r2SCAN predicts that Zr4Os2In5 in No. 10 has a calculated energy gap of 0.0 eV.

DD-RSH-CAM gives Si2BP in No. 122 a calculated energy gap of 0.9 eV.

DD-r²SCANH with spin-orbit coupling gives Mg2ZnO3 in No. 164 a calculated energy gap of 6.6 eV.

r²SCAN+rVV10 gives In4SnSb2Se in No. 121 a calculated energy gap of 0.0 eV.

DD-r²SCANH with spin-orbit coupling predicts that tetragonal strontium molybdate(VI) has a calculated energy gap of 6.8 eV.

HSE06 gives Cs2Pd3Se4 in Fmmm a calculated energy gap of 1.9 eV.

r²SCAN+U gives SrCu3Ge4O12 in Im-3 a calculated energy gap of 2.5 eV.

DD-RSH-CAM with spin-orbit coupling predicts that SrCa(O2)2 in No. 5 has a calculated energy gap of 7.5 eV.

HSE06 gives CdInPS in No. 160 a calculated energy gap of 1.5 eV.

HSE06 predicts that SrNb2O4 in Pbcm has a calculated energy gap of 1.9 eV.

r2SCAN predicts that Pb3ZrTi2O9 in No. 25 has a calculated energy gap of 2.5 eV.

r2SCAN gives Rb2LiGaF6 in No. 166 a calculated energy gap of 7.5 eV.

HSE06 gives zinc rhodate (ZnRh2O4) in No. 227 a calculated energy gap of 2.9 eV. In the lab, ZnRh2O4 (Fd-3m) shows a band gap of 2.2 eV (spinel, approximate).

HSE06 predicts that sodium orthotantalate (Na3TaO4) in No. 218 has a calculated energy gap of 5.3 eV.

GW (G0W0@r²SCAN) predicts that CaAu2O4 in No. 88 (start: r²SCAN) has a calculated energy gap of 3.4 eV.

HSE06 gives ZnBeO2 in I-42d a calculated energy gap of 4.5 eV.